Computed values

Q: What does G0W0 from r2SCAN give for In3Te2 (P-3m1)?
A: The G0W0 band narrowing at the Fermi level (r2SCAN starting point) is -3 %, the occupied quasiparticle bandwidth from one-shot GW on r2SCAN is 7.76 eV and the G_0W_0(r²SCAN) QP spectral weight Z at the Fermi energy is 0.709.